1. YIrPtSi2 (P4/nmm, tetragonal): DFT (PBEsol) volume per atom 17 A^3/atom
2. Ti2Ta (P6/mmm), (10-11) surface, 4.5 Å film: HSE06 hybrid DFT computed band gap 0.0 eV
3. Rb5Cl4I (100) (C2/m, monoclinic), 20.5 Å thin film: HSE06 hybrid DFT computed minimum vertical band gap 4.008 eV
4. TiCrN2 (P-3m1, trigonal), Sn incorporated on the Cr sublattice (Sn(Cr)) (site 1 of 2), 1/12 substitution: PET-OMat-S (machine-learned potential) (remark: not the ground state) substitution energy 3.4 eV
5. FeAsTe (010) (P21/c, monoclinic), 12.1 Å thin film: HSE06 hybrid DFT computed minimum vertical band gap 1.510 eV
6. Ti3Cr2N5 (Immm), (001) surface, 14.6 Å film: DFT (PBEsol) total magnetic moment per atom 0.4 μB per atom
7. HfTi3C2N2 (R-3m, rhombohedral), neutral vacant Ti site (Va(Ti)) (next to 3 C and 3 N), 32-site supercell: r2SCAN meta-GGA DOS within ~0.4 eV of E_F 0.257 states/eV per atom
8. Ti2V4Pd3 (Fmm2, orthorhombic): r2SCAN meta-GGA formation energy per atom -0.2 eV/atom
9. Pd3Te2Se2 (Cm, monoclinic): rev-vdW-DF2 (remark: doubtful: it includes the strain energy of another functional's geometry) formation energy per atom -0.3 eV/atom
10. Na3Sr2CaSb2Bi (Amm2, orthorhombic), neutral Sr antisite on the Ca site (Sr(Ca)), 36-site supercell: r2SCAN meta-GGA average outward movement of the atoms coordinating the defect site 0.028 Å, max. displacement of host atoms 0.052 Å
11. MgY2GeO6 (R-3), (11-20) surface, 10.8 Å film: HSE06 hybrid DFT VBM depth below vacuum 7.2 eV
12. MgHg2Zn2S5 (R3m, rhombohedral), neutral O interstitial defect (O(i)), 30-atom supercell, elemental reference states: HSE06 hybrid DFT formation energy E_f -0.5 eV
13. In2Ga2SeTe3 (P3m1, trigonal), neutral Ga antisite on the In site (Ga(In)) (site 2 of 2), 32-site supercell: GW (G0W0 from r2SCAN) (remark: doubtful) computed maximum bandgap in the neighbourhood of the Fermi energy 0.243 eV, computed highest occupied to lowest unoccupied eigenvalue gap 0.243 eV
14. Ti3Ta3C4Si2 (P-3m1, trigonal), neutral vacant Ta site (Va(Ta)) (6-fold site), 48-site supercell: HSE06 hybrid DFT DOS within ~0.4 eV of E_F 0.240 states/eV per atom
15. Ti2Rh6B (Fm-3m), (111) surface, 18.0 Å film: HSE06 hybrid DFT vacuum work function 5.2 eV
16. BaAuAgGe2 (I-4m2), (100) surface, 9.1 Å film: r2SCAN+SOC specific surface energy 0.8 J m-2
17. SrLa5Ag6 (Cmmm): DFT (PBEsol) lowest zone-center optical phonon frequency (negative if imaginary) 18.51 cm⁻¹
18. SbBrCl3 (P1, triclinic), neutral vacant Br site (Va(Br)) (site 1 of 2), 30-site supercell: HSE06+D3(BJ) computed maximum bandgap in the neighbourhood of the Fermi energy 1.519 eV, computed highest occupied to lowest unoccupied eigenvalue gap 1.057 eV, M_tot per cell 1 μ_B, highest spin moment of any atom 0.298 μ_B
19. rhombohedral NaNbO3 (R3c, rhombohedral): r2SCAN meta-GGA ε(0) 39; vs experiment: NaNbO3 (Pbcm): static permittivity = 209 (approximate value)
20. Co6Pd (11-20) (R-3m, rhombohedral), 5.0 Å thin film: DFT (PBEsol) DOS within ~0.2 eV of E_F 1.067 states/eV per atom, spin polarisation near the Fermi level -70.09 %, highest spin moment of any atom 1.949 μ_B
21. Sn5Se5S (010) (C2/m, monoclinic), 8.7 Å thin film: DFT (PBEsol) computed band gap 0.0 eV
22. YAg5 (F-43m, cubic): r2SCAN+SOC DOS within ~0.4 eV of E_F 0.479 states/eV per atom
23. V2Pd2C (R-3m), (10-11) surface, 7.3 Å film: HSE06 hybrid DFT vacuum work function 4.3 eV
24. c-BAs, Au incorporated on the B sublattice (Au(B)), 1/27 substitution: DFT (PBEsol) substitution energy 3.2 eV
25. Mg4PtPdGe2, (11-20)-oriented film, thickness ~9 Å, Hg replacing the outermost Mg atoms: r2SCAN meta-GGA vacuum work function 4.5 eV
26. 1T'-TaTe2 (C2/m), La substituting for Ta (site 2 of 2), 16.7% La: rVV10 DOS within ~0.4 eV of E_F 0.614 states/eV per atom
27. MgMo2Si2 (100) (P4/mbm, tetragonal), 6.6 Å thin film: r2SCAN+SOC vacuum work function 4.3 eV
28. Nb2RuIr9 (P4/mmm, tetragonal): r2SCAN meta-GGA DOS within ~0.4 eV of E_F 0.689 states/eV per atom
29. RbSbTe2 (R3m, rhombohedral), neutral F interstitial defect (F(i)), 28-atom supercell, elemental reference states: r2SCAN meta-GGA (remark: doubtful: it includes the strain energy of another functional's geometry) formation energy E_f -3.0 eV
30. In3TiGa5Sb9 (P1, triclinic), close dopant pair: r2SCAN+D3(BJ) M_tot per cell 2 μ_B, highest spin moment of any atom 0.984 μ_B
31. Ta12FeOsRu2 (Cm): HSE06 hybrid DFT volume per atom 17 A^3/atom
32. Co3Si2 (P-3m1), (10-10) surface, 9.7 Å film: DFT (PBEsol) computed band gap 0.0 eV